First-principles data

GaSc7N8 (R-3m)
functional: SevenNet-0 (machine-learned potential)
elastic constant C44: 97.25 GPa
Poisson's ratio (Hill average): 0.277
longitudinal speed of sound in a polycrystal: 8.349 km/s
transverse speed of sound in a polycrystal: 4.639 km/s
elastic Debye temperature: 687.2 K

iron potassium selenide Fe2KSe2 (I4/mmm, tetragonal)
functional: revTPSS
volume: 20.3 Å³ per atom